## PdTi4 (space group I4/mmm, No. 139)
EAM (force field) results
remark: doubtful: it relaxed to a cell whose proportions differ from the given one's by over 8%
lowest optical phonon at the zone centre (negative if imaginary): 131.1 cm⁻¹

## Ga3Al2P4Bi (space group R3m, No. 160)
MACE-MPA-0 (machine-learned potential) results
lowest optical phonon at the zone centre (negative if imaginary): 34.85 cm⁻¹

## NbY2KO6 (space group C2/m, No. 12), at the lattice parameters of KLa2NbO6
DFT-PBEsol results
lowest optical phonon at the zone centre (negative if imaginary): -44.92 cm⁻¹

## Cd2Mg4SOTe4 (space group C2)
SevenNet-0+D3(BJ) (machine-learned potential) results
lowest optical phonon at the zone centre (negative if imaginary): 29.99 cm⁻¹

## GeS2 (space group P3_121, No. 152)
DFT-HSE06 results
lowest optical phonon at the zone centre (negative if imaginary): 52.26 cm⁻¹

## Cu2PtZr (space group P4/mmm, No. 123)
DFT-HSE06 results
lowest optical phonon at the zone centre (negative if imaginary): 59.51 cm⁻¹

## Al3GaPSb3 (space group Cm, No. 8)
DFT-PBEsol results
lowest optical phonon at the zone centre (negative if imaginary): 46.82 cm⁻¹

## HfSc2MgO6 (space group R3, No. 146)
MACE-MPA-0 (machine-learned potential) results
lowest optical phonon at the zone centre (negative if imaginary): 164.2 cm⁻¹

## ordered La3As1.5P0.5 (space group Cm, No. 8), ε_[100] = +0.5%, uniaxial
DFT-PBEsol results
lowest optical phonon at the zone centre (negative if imaginary): 61.84 cm⁻¹

## AuCd-type PtMo, shear strain of +3.6% between the [010] and [001] directions
PET-OMAD-S (machine-learned potential) results
lowest optical phonon at the zone centre (negative if imaginary): 86.21 cm⁻¹

## MgTe (space group R-3m, No. 166), ε_[11-20] = +1%, uniaxial
PET-OMat-S+D3(BJ) (machine-learned potential) results
lowest optical phonon at the zone centre (negative if imaginary): 60.45 cm⁻¹

## Mo2TiWTe8 (space group Pmm2, No. 25)
r2SCAN+rVV10 results
lowest optical phonon at the zone centre (negative if imaginary): -56.50 cm⁻¹